{"compound": "an O vacancy holding two H in amorphous Ga-Zn oxide (Ga:Zn = 1:1)", "method": "DFT-r2SCAN", "remark": "a learned potential made the glass; not checked against measurements", "standard deviation over sites of the lowest single-hop barrier (charge 0, H moves among the metals) [eV]": 0.56, "standard deviation over sites of the lowest single-hop barrier (charge 0, from two H on metals to H2) [eV]": 0.29, "standard deviation over sites of the lowest single-hop barrier (charge 0, from two H on metals to one H on metal and a hydroxyl) [eV]": 0.19}